Simulation summary

Compound  Symmetry  Theory  Remark  Result
hexagonal Ni3N(10-11)/tetragonal SnO2(101) interface  -  r²SCAN+rVV10  this method failed a lab check: work of separation  work of separation 2.42 J/m²
cubic Ge(110) covered by cubic Laves phase YPt2(110)  -  r²SCAN+rVV10 with HSE06 band edges  this method failed a lab check: a barrier's change between two metals on one substrate  electron barrier 0.716 eV; hole barrier -0.0454 eV
Sc3AlO2  P63/mmc  PBEsol  -  bulk modulus 132 GPa
rhombohedral RhF3(01-12) covered by fcc Pt(111)  -  r²SCAN+rVV10 with HSE06 band edges  this method failed a lab check: a barrier's change between two metals on one substrate  electron barrier 1.52 eV; hole barrier 1.68 eV
orthorhombic MgSiN2(010)/pyroxene-type BiGaO3(010) interface, lattice match 2  -  r²SCAN+rVV10  -  work of separation 1.11 J/m²; shortest distance across 1.94 Å; interface dipole 1.97 eV
P41212 SiO2(001) on P43212 ZnP2(001)  -  r²SCAN+rVV10  -  work of separation 1.72 J/m²; shortest distance across 1.95 Å; interface dipole 2.08 eV
rock-salt LiF(100) on a SiO2(100) [P4_12_12] substrate  -  r²SCAN+rVV10 with HSE06 band edges  -  valence offset (film less substrate) -1.29 eV; conduction offset (film less substrate) 3.00 eV
BiOI on MoO3  -  r²SCAN+rVV10 with HSE06 band edges  unreliable, as it has next to no gap; this method failed a lab check: barrier for holes  hole barrier from the lower sheet into the upper -2.28 eV
antifluorite Na2O(110) on a cubic Cu3TaS4(110) substrate  -  r²SCAN+rVV10 with HSE06 band edges  -  valence offset (film less substrate) -0.411 eV; conduction offset (film less substrate) 0.334 eV
LiTa4N3  No. 166  r2SCAN  -  density 12.76 g/cm³; energy above competing phases 106 meV/atom; cohesive energy 6.97 eV/atom; states at Fermi level 0.22 per eV per atom
monolayer MoTeS stacked on monolayer MoS2  -  r²SCAN+rVV10 with HSE06 band edges  this method failed a lab check: barrier for holes  hole barrier from the lower sheet into the upper -0.0142 eV
P-3m1 CaI2(0001) on Pnma BaI2(001)  -  r²SCAN+rVV10 with HSE06 band edges  -  valence offset (film less substrate) -1.20 eV; conduction offset (film less substrate) -0.815 eV